I4/mmm Gd2BiO2(001) on Fm-3m CaO(100)
functional: r2SCAN+rVV10
remark: this method failed a lab check: work of separation
work of separation: 0.352 J/m²

KSb₀.₅Nb₀.₅O₃/AgNbO₃ interface, (001) orientation, at the in-plane lattice constant of Y₀.₅Bi₀.₅ScO₃
functional: a dielectric-dependent hybrid with spin–orbit coupling
remark: this method failed a lab check: barrier for electrons
electron barrier from the first layer into the second: -1.12 eV

LuNbO₄(110) on a PtS(110) substrate
functional: r2SCAN+rVV10 with HSE06 band edges
valence offset (film less substrate): -2.67 eV
conduction offset (film less substrate): 0.971 eV

monolayer PtS2 on IrO2(110)
functional: r2SCAN+rVV10 with HSE06 band edges
remark: this method failed a lab check: a barrier's change between two contacts, against spectra
electron barrier: 1.43 eV
hole barrier: 1.22 eV

InF₃(101̄1) on CaPdF₆(101̄1), fit 3
functional: r2SCAN+rVV10
work of separation: 0.940 J/m²
shortest distance across: 2.14 Å
interface dipole: 1.25 eV

NbC(100) on CaO(100)
functional: r2SCAN+rVV10
shortest distance across: 2.02 Å
interface dipole: 2.11 eV

LiBr(110) on Li₃N(101̄0)
functional: r2SCAN+rVV10
work of separation: 0.629 J/m²
shortest distance across: 1.91 Å
interface dipole: 0.217 eV

Ca₅Si₃/Si(111) metal-semiconductor junction
functional: r2SCAN with HSE06 band edges
electron barrier: 0.638 eV
hole barrier: 0.481 eV